[optB88-vdW//rev-vdW-DF2] SiHN(C(CH₃)(NCH(CH₃)₂))(CH(CH₃)₂)* → iPr-amd* + SiH* on Cu(111), iPr-amd: N,N'-diisopropylacetamidinate (remark: not checked against measurements): reaction energy for separately adsorbed reactants and products = 0.32 eV